Compound & Space group & System & Method & Mean nearest-neighbour distance [Å] & Shortest Hg–neighbor distance in the first coordination shell [Å] & Maximum first-shell bond length around mercury [Å] \\
\hline
BeHgS2 & Cm & +1.5% biaxial strain in (001), no Poisson relaxation & r²SCAN & 2.237 & 2.532 & 2.588 \\